At the r2SCAN meta-GGA level, Ba3N4O9Si6 (P3) shows an energy separation ΔE to the next valence band of 0.16 eV.